Computed values

Calculations on the band of the O-H stretch of OH bonded to Si (one mode per cell) at the reacting site before the step Ga-O-H* + HfCl4 → Ga-O-HfCl3* + HCl (earlier: GaMe3 binds at O-H and loses Me as CH4, then H2O replaces the grafted group's Me with OH, releasing CH4 (twice)) on Q³ α-cristobalite SiO2(101) surface (4.9 SiOH nm⁻²) (1.6 nm² cell) with r²SCAN+rVV10 (remark: such values missed their lab check in r2SCAN+rVV10) yield a harmonic wavenumber of 3813 cm-1, an anharmonic wavenumber (Morse estimate) of 3627 cm-1 and a harmonic wavenumber with D in place of H of 2777 cm-1.